NaHSe (P4mm)
functional: optB88-vdW
atomic volume: 25.1 Å3/atom

SnHgZn₂S₄ (I4̄2m), -2% biaxial strain parallel to (001)
functional: GGA-PBEsol
hole effective mass (harmonic mean over directions): 1.440 mₑ
strain energy: 3.175 meV atom⁻¹
average in-plane stress (σxx + σyy)/2 (tensile > 0): -1.043 GPa